{"compound": "α-cristobalite SiO2(101) with 4.9 single silanols per nm²", "system": "band of the bend of OH bonded to Si (the 3rd highest in wavenumber of 6 such; one mode per cell) at the reacting site before the step Si-O-H* + HfCl4 → Si-O-HfCl3* + HCl (earlier: SiCl4 binds at O-H and loses Cl as HCl, then H2O replaces the grafted group's Cl with OH, releasing HCl (three times)), 1.6 nm² cell", "method": "rev-vdW-DF2", "remark": "not checked against measurements", "infrared intensity (per cell, field normal to the surface) [km/mol]": 15}
{"compound": "β-Si3N4(10-10) surface terminated with 4.5 NH2 and 4.5 NH per nm²", "system": "band of the symmetric C-H stretch of CH3 bonded to N (the higher in wavenumber of 2 such; 3 modes per cell) at the reacting site after the step N-H* + Hf(NMe2)4 → N-Hf(NMe2)3* + HNMe2, A_cell = 1.3 nm²", "method": "PBEsol", "remark": "not checked against measurements; the product may have lower forms", "infrared intensity (per cell, field normal to the surface) [km/mol]": 170}
{"compound": "otherwise H-covered Si(110)", "system": "band of the antisymmetric Si-H stretch of SiH3 bonded to Si (one mode per cell) at the reacting site after the step Si2H6(g) → Si2H5* + H* (at two bonded surface atoms (bare Si and bare Si)), 1.3 nm² cell", "method": "PBEsol", "remark": "not checked against measurements; the product may have lower forms", "infrared intensity (per cell, field normal to the surface) [km/mol]": 0.4}
{"compound": "amorphous InGaZnO4 with 6.9 OH per nm²", "system": "band of the Ga-O stretch of O bonded to Ga, In and Zn (mixed with the Zn-O stretch of O bonded to two Ga and two Zn; one mode per cell) at the reacting site after the step O-H* + ZnEt2 → O-ZnEt* + C2H6, 1.2 nm² cell", "method": "PBEsol", "remark": "not checked against measurements; one small patch, and a learned potential made the glass; the product may have lower forms; less sure, as it couples to atoms that were held; rough, from few k-points", "infrared intensity (per cell, summed over both in-plane directions) [km/mol]": 490}
{"compound": "amorphous HfO2 with 6.7 OH per nm²", "system": "band of the Hf-O stretch of OH bonded to two Hf (mixed with the Hf-Cl stretch of Cl bonded to Hf; the lower in wavenumber of 2 such; one mode per cell) at the reacting site after the step O-HfCl3* + H2O → O-HfCl2(OH)* + HCl (earlier: HfCl4 binds at O-H and loses Cl as HCl), 1.2 nm² cell", "method": "rev-vdW-DF2", "remark": "not checked against measurements; one small patch, and a learned potential made the glass; the product may have lower forms; less sure, as it couples to atoms that were held", "infrared intensity (per cell, field normal to the surface) [km/mol]": 6.3}
{"compound": "(0001)-oriented α-Al2O3 with a hydroxylated surface (15.3 bridging OH sites/nm²)", "system": "band of the Mo-O stretch of OH bonded to Mo (one mode per cell) at the reacting site after the step O-MoCl4* + H2O → O-MoCl3(OH)* + HCl (earlier: MoCl5 binds at O-H and loses Cl as HCl), A_cell = 1.4 nm²", "method": "PBEsol", "remark": "not checked against measurements; the product may have lower forms; less sure, as it couples to atoms that were held", "infrared intensity (per cell, field normal to the surface) [km/mol]": 0.3}
{"compound": "bare Ru(0001)", "system": "band of the rock of CH3 bonded to C (mixed with the skeletal bend at N bonded to two C and Ru; the 5th highest in wavenumber of 5 such; one mode per cell) at the reacting site after the step SiH3(NiPr2) → SiH3* + NiPr2*, 1.0 nm² cell", "method": "r2SCAN+rVV10", "remark": "not checked against measurements; the product may have lower forms", "infrared intensity (per cell, field normal to the surface) [km/mol]": 0.0}